Computed values

When Rh3Cu [P4/mmm] is calculated with r²SCAN, the mass per unit volume is 11.63 g/cm^3, the average distance from each atom to its closest neighbor is 2.632 Å, the lattice constant a is 2.696 Å, the length of lattice vector c is 7.313 Å and the average distance from the Rh site to its 12 nearest neighbors is 2.664 Å.
We ran r²SCAN on Rb3Sc3TeSe5 [Cm] and found that its mass per unit volume is 4.406 g/cm^3, its average distance from each atom to its closest neighbor is 2.893 Å, its lattice constant a is 7.056 Å, its lattice parameter b is 12.22 Å, its length of lattice vector c is 8.329 Å and its β (conventional cell) is 106.4 degrees.
When CaAgSeI [R-3m] is calculated with HSE06+D3, the mass per unit volume is 4.964 g/cm^3, the average distance from each atom to its closest neighbor is 2.887 Å, the lattice constant a is 4.373 Å, the length of lattice vector c is 42.87 Å and the average distance from the Se site to its 7 nearest neighbors is 2.845 Å.
In experiments on CsI (Pm-3m), the density is 4.5 g/cm³ (Na-activated phosphor). We ran r²SCAN on CsI [P63/mmc] and found that its mass per unit volume is 2.922 g/cm^3, its average distance from each atom to its closest neighbor is 3.833 Å, its lattice constant a is 6.639 Å, its length of lattice vector c is 7.738 Å and its shortest Cs nearest-neighbor distance is 3.833 Å.
When Al2Se5 [I4/m] is calculated with r²SCAN, the mass per unit volume is 4.217 g/cm^3, the average distance from each atom to its closest neighbor is 2.453 Å, the lattice constant a is 7.430 Å, the length of lattice vector c is 6.403 Å and the average distance d_avg from Al to the 4 nearest atoms is 2.416 Å.
When Ba2CrVSO5 [I4mm] is calculated with r²SCAN (remark: not the ground state), the mass per unit volume is 5.826 g/cm^3, the average distance from each atom to its closest neighbor is 2.128 Å, the lattice constant a is 5.660 Å, the length of lattice vector c is 8.712 Å and the average distance from the V site to its 5 nearest neighbors is 1.891 Å.
When Fr5CuO2S [P4/mmm] is calculated with r²SCAN, the mass per unit volume is 6.034 g/cm^3, the average distance from each atom to its closest neighbor is 2.708 Å, the lattice constant a is 5.990 Å, the length of lattice vector c is 9.529 Å and the average distance from the S site to its 12 nearest neighbors is 4.013 Å.
When Ba2SrSnO [P4/mmm] is calculated with r²SCAN, the mass per unit volume is 5.321 g/cm^3, the average distance from each atom to its closest neighbor is 2.894 Å, the lattice constant a is 5.431 Å, the length of lattice vector c is 5.259 Å, the average distance d_avg from Ba to the 2 nearest atoms is 2.715 Å and the average distance d_avg from Sr to the 2 nearest atoms is 2.629 Å.
We ran r²SCAN on K3AuI2 [I4/mmm] and found that its mass per unit volume is 3.708 g/cm^3, its average distance from each atom to its closest neighbor is 3.435 Å, its lattice constant a is 4.936 Å, its length of lattice vector c is 20.88 Å and its average distance from the K site to its 6 nearest neighbors is 3.487 Å.
We ran GGA-PBEsol on BeCaSSe [P3m1] and found that its mass per unit volume is 2.950 g/cm^3, its average distance from each atom to its closest neighbor is 2.343 Å, its lattice constant a is 3.848 Å, its length of lattice vector c is 7.031 Å and its average distance from the Ca site to its 4 nearest neighbors is 2.693 Å.
When FrCdICl2 [P4/mmm] is calculated with HSE, the mass per unit volume is 5.140 g/cm^3, the average distance from each atom to its closest neighbor is 2.976 Å, the lattice constant a is 5.406 Å, the length of lattice vector c is 5.895 Å, the average distance d_avg from Cl to the 2 nearest atoms is 2.703 Å and the average distance d_avg from I to the 2 nearest atoms is 2.947 Å.
We ran r²SCAN on TiHfSb [I4mm] and found that its mass per unit volume is 9.643 g/cm^3, its average distance from each atom to its closest neighbor is 2.952 Å, its lattice constant a is 3.609 Å, its length of lattice vector c is 9.207 Å and its average distance from the Hf site to its 10 nearest neighbors is 3.007 Å.
When MgCa2S3 [Immm] is calculated with r²SCAN, the mass per unit volume is 2.606 g/cm^3, the average distance from each atom to its closest neighbor is 2.715 Å, the lattice constant a is 3.899 Å, the lattice parameter b is 5.594 Å, the length of lattice vector c is 11.72 Å and the average distance from the Ca site to its 6 nearest neighbors is 2.807 Å.
We ran r²SCAN on TiMo7 [P4/mmm] and found that its mass per unit volume is 9.573 g/cm^3, its average distance from each atom to its closest neighbor is 2.724 Å, its lattice constant a is 4.450 Å, its length of lattice vector c is 6.303 Å and its average distance from the Ti site to its 8 nearest neighbors is 2.732 Å.
When NbWS4 [P2/m] is calculated with r²SCAN+D3(BJ), the mass per unit volume is 5.963 g/cm^3, the average distance from each atom to its closest neighbor is 2.430 Å, the average distance d_avg from Nb to the 6 nearest atoms is 2.462 Å and the average distance d_avg from W to the 6 nearest atoms is 2.424 Å.
We ran r²SCAN on Mg2SbAsO6 [Cmcm] and found that its mass per unit volume is 4.373 g/cm^3, its average distance from each atom to its closest neighbor is 1.854 Å, its lattice constant a is 7.890 Å, its lattice parameter b is 12.33 Å, its length of lattice vector c is 5.330 Å and its average distance d_avg from Sb to the 4 nearest atoms is 2.113 Å.
When TeCl3 [Cm] is calculated with HSE06+D3, the mass per unit volume is 2.997 g/cm^3, the average distance from each atom to its closest neighbor is 2.449 Å, the lattice constant a is 6.628 Å, the lattice parameter b is 11.81 Å, the length of lattice vector c is 7.013 Å and the β (conventional cell) is 109.2 degrees.
When Pb2AsI [R3m] is calculated with r²SCAN, the mass per unit volume is 7.546 g/cm^3, the average distance from each atom to its closest neighbor is 3.070 Å, the lattice constant a is 4.376 Å, the length of lattice vector c is 24.53 Å and the average distance from the Pb site to its 3 nearest neighbors is 2.985 Å.
When AcScWO6 [P312] is calculated with r²SCAN, the mass per unit volume is 7.013 g/cm^3, the average distance from each atom to its closest neighbor is 2.010 Å, the lattice constant a is 5.342 Å, the length of lattice vector c is 5.288 Å and the average distance from the W site to its 6 nearest neighbors is 1.923 Å.
We ran r²SCAN on MgAu2SnTe4 [I-4] and found that its mass per unit volume is 6.607 g/cm^3, its average distance from each atom to its closest neighbor is 2.755 Å, its lattice constant a is 6.407 Å, its length of lattice vector c is 12.82 Å and its average distance from the Au site to its 4 nearest neighbors is 2.742 Å.
We ran GGA-PBEsol on TaVN2 [Pmma] and found that its mass per unit volume is 11.26 g/cm^3, its average distance from each atom to its closest neighbor is 2.122 Å, its lattice constant a is 5.583 Å, its lattice parameter b is 2.833 Å, its length of lattice vector c is 4.849 Å and its average distance from the V site to its 6 nearest neighbors is 2.118 Å.
When In2Al5Sb7 [R3m] is calculated with GGA-PBEsol, the mass per unit volume is 4.706 g/cm^3, the average distance from each atom to its closest neighbor is 2.689 Å, the lattice constant a is 4.427 Å, the length of lattice vector c is 75.88 Å and the average distance from the Al site to its 4 nearest neighbors is 2.687 Å.
We ran r²SCAN on RbAg3Mg4Sb4 [I4mm] and found that its mass per unit volume is 4.452 g/cm^3, its average distance from each atom to its closest neighbor is 2.984 Å, its lattice constant a is 6.236 Å, its length of lattice vector c is 19.05 Å, its average distance d_avg from Rb to the 9 nearest atoms is 4.042 Å and its average distance d_avg from Ag to the 9 nearest atoms is 3.118 Å.
When CsClI6 [R-3m] is calculated with GGA-PBEsol, the mass per unit volume is 4.373 g/cm^3, the average distance from each atom to its closest neighbor is 2.910 Å, the lattice constant a is 11.49 Å, the length of lattice vector c is 9.262 Å and the mean first-shell distance at the I site is 2.744 Å.